[r2SCAN meta-GGA] reduced-density amorphous InGaZnO4 (ρ = 5.53 g cm⁻³), Ga atom (neighbours O at 1.79, 1.83, 1.89 and 1.95 Å; nearest metal Zn at 2.82 Å; 3.06 Å from the defect) at an O vacancy (charge +2; the missing O was bonded to 1 In and 2 Ga; nearest metals In at 2.3 Å, Ga at 2.5 Å, Zn at 2.9 Å, Ga at 3.1 Å and Ga at 3.5 Å) (remark: not checked against measurements; a learned potential made the glass; without the cell's charged background, about 0.2 eV higher per unit of positive charge; with the core hole its sign may differ): initial-state Ga 1s core-level binding energy shift relative to the Ga average in the defect-free film = 0.48 eV, initial-state Ga 1s core-level binding energy shift relative to the same atom in the defect-free structure = 0.62 eV